First-principles data

Within r2SCAN+rVV10 with HSE06 band edges, Pm-3m SrTiO3(100) on P42/ncm AuI(001) is found to have a valence band offset (SrTiO3 relative to AuI) of -0.151 eV and a conduction band offset (SrTiO3 relative to AuI) of 1.08 eV.

Rh(001) on CuAlO2(01−12) (delafossite structure) was studied in r2SCAN+rVV10, where its interface spacing equals 1.76 Å.